When the vacancy-nitrogen pair (VC–NC) in 4H-SiC (hk configuration on the C sublattice, M = 0 μB (q = +1) and 1 μB (q = 0), metastable geometry in the 0 charge state) is calculated with hybrid DFT (HSE06) (remark: such barriers missed their lab check, and real ones can be far lower), the Marcus capture barrier (electron capture at charge +1) is 0.03 eV, the classical capture barrier from the configuration-coordinate curves (hole capture at charge 0) is 1.58 eV and the Marcus capture barrier (hole capture at charge 0) is 0.95 eV.
When C on Si's site next to Te on Si's site in diamond cubic Si (space group Fd-3m) (net spin 1 μB at charge +1 and 0 μB at charge 0) is calculated with DFT (r2SCAN) (remark: such barriers missed their lab check, and real ones can be far lower), the Marcus capture barrier (electron capture at charge +1) is 0.42 eV, the classical capture barrier from the configuration-coordinate curves (hole capture at charge 0) is 0.12 eV and the Marcus capture barrier (hole capture at charge 0) is 0.10 eV.
When the vacancy-aluminum pair (VGa–AlGa) in GaN (M$_{tot}$ = 2 μ_B at q = +1, M$_{tot}$ = 3 μ_B at q = 0, metastable state at q = +1) is calculated with DD-r2SCAN (remark: may be a broken-symmetry spin state; the spin is unsure; the carrier's state changes on the way, so the curve is extrapolated; the carrier changes its orbital on the way; such barriers missed their lab check, and real ones can be far lower), the Marcus capture barrier (electron capture at charge +1) is 2.37 eV.
When Te on As's site next to a vacancy of As in zinc-blende GaAs (space group F-43m) (net spin 1 μB at charge +1 and 0 μB at charge 0) is calculated with DD-r2SCAN (remark: one charge is never the lowest (negative U); other motions may carry the capture; one vibration describes it poorly; from an extrapolated curve; such barriers missed their lab check, and real ones can be far lower), the Marcus capture barrier (electron capture at charge +1) is 0.12 eV.
We ran DD-r2SCAN on the silicon-carbon pair (SiHf–CO) in monoclinic HfO$_2$ (O site with Hf coordination number 4 and average bond distance 2.20 Å, supercell moment 0 μB for charge 0, 1 μB for charge -1) (remark: it has rearranged away from the named sites; one charge is never the lowest (negative U); a lower electronic state was found; one vibration describes it poorly; the carrier changes its orbital on the way; such barriers missed their lab check, and real ones can be far lower) and found that its Marcus capture barrier (electron capture at charge 0) is 0.02 eV.
We ran HISS on the vacancy-gallium pair (VAl–GaAl) in AlN (M$_{tot}$ = 3 μ_B at q = 0, M$_{tot}$ = 2 μ_B at q = -1) (remark: such barriers missed their lab check, and real ones can be far lower) and found that its Marcus capture barrier (hole capture at charge -1) is 0.77 eV.
When the hydrogen-carbon pair (H$_{i}$–C$_{O}$) in ordered Hf$_{0.5}$Zr$_{0.5}$O$_2$ (space group Pc, monoclinic) (O position, neighbour shell 2 Hf + 2 Zr averaging 2.19 Å, spin moment 1 μB at q = 0, 0 μB at q = -1, metastable at q = 0) is calculated with hybrid DFT (HSE06) (remark: one charge is never the lowest (negative U); the host also self-traps holes; such barriers missed their lab check, and real ones can be far lower), the Marcus capture barrier (hole capture at charge -1) is 0.46 eV.
We ran DFT (r2SCAN) on an oxygen-site vacancy (VO) in θ-Al$_2$O$_3$ (space group C2/m, monoclinic) (O site with Al coordination number 3 and average bond distance 1.79 Å, supercell moment 0 μB for charge 0, 1 μB for charge -1) (remark: one charge would lose its carrier to a band; from an extrapolated curve; such barriers missed their lab check, and real ones can be far lower) and found that its Marcus capture barrier (electron capture at charge 0) is 0.32 eV.
We ran hybrid DFT (HSE06) on a substitutional platinum dopant (PtC) in cubic diamond (C) (M$_{tot}$ = 2 μ_B at q = 0, M$_{tot}$ = 3 μ_B at q = -1, metastable state at q = 0) (remark: such barriers missed their lab check, and real ones can be far lower) and found that its Marcus capture barrier (electron capture at charge 0) is 2.45 eV.
When Ga on Ti's site in rutile TiO2 (space group P42/mnm) (net spin 1 μB at charge 0 and 0 μB at charge -1) is calculated with DD-r2SCAN (remark: depends on the cell's size; from an extrapolated curve; such barriers missed their lab check, and real ones can be far lower), the Marcus capture barrier (electron capture at charge 0) is 0.63 eV.
When a tin atom occupying an yttrium lattice site (SnY) in C-type Y$_2$O$_3$ (Y site with O coordination number 6 and average bond distance 2.28 Å, supercell moment 0 μB for charge +1, 1 μB for charge 0) is calculated with hybrid DFT (HSE06) (remark: one charge is never the lowest (negative U); the host also self-traps holes; from an extrapolated curve; such barriers missed their lab check, and real ones can be far lower), the Marcus capture barrier (hole capture at charge 0) is 1.85 eV.